BEEF-vdW run on tetragonal palladium aluminum germanide (Pd7AlGe2) (I4/mmm) finished: enthalpy of formation = -0.51 eV per atom
r2SCAN meta-GGA run on hexagonal intermetallic Nb6FeBi2 (P-62m), (11-20) in-plane biaxial strain of -4.5%, no out-of-plane cell relaxation finished: mean nearest-neighbour (NN) spacing = 2.635 Å, maximum distance from Nb to its first-shell neighbors = 3.439 Å
PBEsol+DMFT run on hexagonal intermetallic Mn6CoNi (P-6m2) finished: largest paramagnetic-state d-shell local moment at long times = 0.573 μB, instantaneous d-shell moment (maximum over sites) = 2.132 μB, m*/m_band = 1.605
HSE06 hybrid DFT run on cubic KYHfTiO6 (F-43m), 2 GPa finished: computed Eg = 3.83 eV
PBEsol+DMFT run on cubic cobalt nitride (CoN) (F-43m), +2% (110) biaxial strain finished: largest paramagnetic-state d-shell local moment at long times = 0.319 μB, instantaneous d-shell moment (maximum over sites) = 1.655 μB, m*/m_band = 1.479
r2SCAN meta-GGA run on triclinic Co8P8Te5Se3 (P1) (remark: doubtful: the cell isn't fully relaxed) finished: directional harmonic mean hole mass ⟨1/mh*⟩⁻¹ = 0.487 m_e
r2SCAN meta-GGA run on orthorhombic intermetallic Mg2La3Sn (Cmmm) finished: maximum distance from La to its first-shell neighbors = 3.943 Å
DFT-LDA run on dry ice (CO2), 1.5 GPa finished: conduction-band effective mass = 0.75 m_e